First-principles data

| Crystal | Symmetry | System | Functional | Remark | Result |
|---|---|---|---|---|---|
| alpha-quartz silicon(IV) oxide | P3_221 | nearest-neighbor S_O–Zr_Si pair, net spin 1 μB at charge +3 and 0 μB at charge +2, in a metastable form at charge +3 | r²SCAN | it has rearranged away from the named sites; an unsure charge correction; one charge would lose its carrier to a band; such barriers missed their lab check, and real ones can be far lower | classical h⁺ capture barrier (CCD curve crossing, q_initial = +2) 0.75 eV |
| ordered Hf0.5Zr0.5O2 | Pc | nearest-neighbor Ga_Hf–V_O pair, on the O site with 2 Hf + 1 Zr neighbours at a mean 2.11 Å, net spin 1 μB at charge +2 and 0 μB at charge +1 | DD-r²SCAN | the host also self-traps holes; from an extrapolated curve; such barriers missed their lab check, and real ones can be far lower | classical h⁺ capture barrier (CCD curve crossing, q_initial = +1) 0.03 eV; Marcus activation energy for hole capture by the defect in charge state +1 0.04 eV |
| anatase TiO2 | I41/amd | Y on Ti's site, net spin 1 μB at charge 0 and 0 μB at charge -1 | HISS | the same atoms are lower as another defect; the host also self-traps holes; such barriers missed their lab check, and real ones can be far lower | classical h⁺ capture barrier (CCD curve crossing, q_initial = -1) 0.00 eV; Marcus activation energy for hole capture by the defect in charge state -1 0.00 eV |
| β-carborundum | - | Rh_Si center, net spin 1 μB at charge 0 and 2 μB at charge -1 | DD-r²SCAN | such barriers missed their lab check, and real ones can be far lower | classical electron capture barrier at charge 0 from the configuration coordinate diagram 0.00 eV; non-radiative electron-capture barrier by Marcus theory, starting from charge state 0 0.00 eV |
| monoclinic zirconium(IV) oxide | P2_1/c | C_O center, on the O site with 3 Zr neighbours at a mean 2.09 Å, net spin 1 μB at charge +3 and 2 μB at charge +2 | r²SCAN | it has rearranged away from the named sites; one charge is never the lowest (negative U); the spin is unsure; one vibration describes it poorly; from an extrapolated curve; such barriers missed their lab check, and real ones can be far lower | classical electron capture barrier at charge +3 from the configuration coordinate diagram 0.36 eV; non-radiative electron-capture barrier by Marcus theory, starting from charge state +3 0.04 eV |
| beta-gallium sesquioxide | - | nearest-neighbor Ti_Ga–V_O pair, on the Ga site with 6 O neighbours at a mean 2.00 Å and the O site with 4 Ga neighbours at a mean 2.01 Å, net spin 0 μB at charge +3 and 1 μB at charge +2 | HSE06 | one charge is never the lowest (negative U); the pair isn't bound at some charges; the host also self-traps holes; such barriers missed their lab check, and real ones can be far lower | classical h⁺ capture barrier (CCD curve crossing, q_initial = +2) 0.85 eV; Marcus activation energy for hole capture by the defect in charge state +2 0.73 eV |
| diamond cubic elemental silicon | - | nearest-neighbor Sb_Si–Zn_Si pair, net spin 1 μB at charge 0 and 0 μB at charge -1 | HISS | from an extrapolated curve; such barriers missed their lab check, and real ones can be far lower | classical electron capture barrier at charge 0 from the configuration coordinate diagram 0.66 eV; classical h⁺ capture barrier (CCD curve crossing, q_initial = -1) 0.22 eV |
| m-hafnium(IV) oxide | - | nearest-neighbor C_O–V_O pair, on the O site with 4 Hf neighbours at a mean 2.20 Å and the O site with 3 Hf neighbours at a mean 2.08 Å, net spin 1 μB at charge +3 and 0 μB at charge +2, in a metastable form at charge +3 | r²SCAN | it has rearranged away from the named sites; one charge is never the lowest (negative U); such barriers missed their lab check, and real ones can be far lower | classical electron capture barrier at charge +3 from the configuration coordinate diagram 1.60 eV; non-radiative electron-capture barrier by Marcus theory, starting from charge state +3 1.45 eV |